First-principles data

We ran r2SCAN on Y7Ru2Bi2 (space group Imm2) and found that its net spin moment is 0.0 μ_B/atom.

We ran r2SCAN on Rb2NaTcF6 (space group I4/mmm) and found that its net spin moment is 0.0 μ_B/atom.

When Ca3Ac2PuN6 (space group No. 12) is calculated with r2SCAN, the net spin moment is 0.0 μ_B/atom.

We ran r2SCAN on Ag4BiF8 (space group No. 166) and found that its net spin moment is 0.1 μ_B/atom.

When Rb4TeI7 (space group No. 12) is calculated with r2SCAN+rVV10, the net spin moment is 0.0 μ_B/atom.

We ran r2SCAN on Mn2Pu5S12 (space group No. 12) and found that its net spin moment is 1.6 μ_B/atom.

When CrPd2Si3 (space group No. 26) is calculated with r2SCAN, the net spin moment is 0.0 μ_B/atom.

We ran r2SCAN on Ni2Pt3Ag (space group P-3m1) and found that its net spin moment is 0.4 μ_B/atom.

When RaCoCl4 (space group No. 141) is calculated with r2SCAN+U+rVV10, the net spin moment is 0.0 μ_B/atom.

We ran r2SCAN+rVV10 on RbNaOsCl6 (space group No. 5) and found that its net spin moment is 0.0 μ_B/atom.

When MgMn2O(PO4)2 (space group No. 62) is calculated with r2SCAN+U, the net spin moment is 0.6 μ_B/atom.

We ran r2SCAN on Zr4FeCu3 (space group No. 123) and found that its net spin moment is 0.1 μ_B/atom.

We ran r2SCAN+rVV10 on C40H24F4N2O8Ru2 (space group No. 2) and found that its net spin moment is 0.0 μ_B/atom.

When TaCoAs (space group No. 62) is calculated with r2SCAN, the net spin moment is 0.3 μ_B/atom.

When Mn2Nb3VO12 (space group Pc) is calculated with r2SCAN+U, the net spin moment is 0.6 μ_B/atom.

When NiIr2O6 (space group No. 150) is calculated with r2SCAN+U, the net spin moment is 0.2 μ_B/atom.